formula & space group & case & functional & ΔE vs. the undeformed cell [meV atom⁻¹] & uniaxial tensile stress (negative in compression) [GPa] \\
\hline
NaAlAsH & P6$_3$mc, no. 186 & uniaxially strained by +1% along [11-20] & PET-OMAD-S (machine-learned potential) & 0.463 & 0.815 \\
MgZnO$_2$ & R3m, no. 160 & uniaxially strained by -4.5% along [11-20] & PBEsol & 10.12 & -6.093 \\